First-principles data

W2MoS6 (space group Cm) by PET-OMat-S+D3(BJ) (machine-learned potential) -> volume 17.6 Å³/atom
BaSrSnGe (space group C2) by PET-OMAD-S (machine-learned potential) -> volume 33.1 Å³/atom
ZrAgZn2 (space group Cmcm) by PET-OMAD-S (machine-learned potential) -> volume 16.5 Å³/atom
LaIr2Al3 (space group Cmcm) by DFT (r2SCAN) -> volume 18.5 Å³/atom
Sr3HfFe2O9 (space group P-3m1) by DFT (PBEsol) -> volume 11.8 Å³/atom
Hf8Al3GaN4 (space group R-3m) by DFT (PBEsol) -> volume 15.3 Å³/atom
TiRhGe (space group P6_3/mmc) by DFT (PBEsol) -> volume 14.4 Å³/atom
Nb5Rh (space group P2/m) by MACE-MPA-0 (machine-learned potential) -> volume 17.4 Å³/atom
Ni3AgAl4 (space group Im-3m) by r2SCAN+rVV10 -> volume 12.7 Å³/atom
Ge4Se7O (space group P1) by MACE-MPA-0 (machine-learned potential) -> volume 27.3 Å³/atom
Ba2SrZr2PbO9 (space group P-3m1) by DFT (r2SCAN) -> volume 15.0 Å³/atom
PdPt5NiSn (space group Pmmm) by DFT (r2SCAN) -> volume 15.2 Å³/atom
BaOsFeO6 (space group P312) by DFT (PBEsol) (remark: doubtful) -> volume 13.9 Å³/atom
MgScNO (space group P4/mmm) by DFT (LDA) -> volume 10.2 Å³/atom
Cs2OsCl6 (space group Fm-3m) by DFT (r2SCAN) -> volume 30.2 Å³/atom
MnFe3Co2 (space group Cmmm) by PET-OMat-S (machine-learned potential) -> volume 11.5 Å³/atom
Cu8GaSiGe (space group Imm2) by DFT (r2SCAN) -> volume 12.6 Å³/atom
MgZnSi2Sb2As2 (space group C2) by PBEsol+U -> volume 25.3 Å³/atom
Zr5MnSb2 (space group I4/mcm) by SevenNet-0 (machine-learned potential) -> volume 21.3 Å³/atom
CrPt5 (space group P4/mmm) by DFT (PBEsol) -> volume 14.4 Å³/atom
Ti2NbZn (space group I4/mmm) by PET-MAD-S 1.6 (machine-learned potential) -> volume 16.4 Å³/atom
ZrMoSi (space group Fmmm) by DFT (PBEsol) -> volume 16.8 Å³/atom
TaV2Rh3Ni6 (space group C2/m) by DFT (PBEsol) -> volume 12.0 Å³/atom
W2SnS5Te (space group Cm) by rVV10 -> volume 22.6 Å³/atom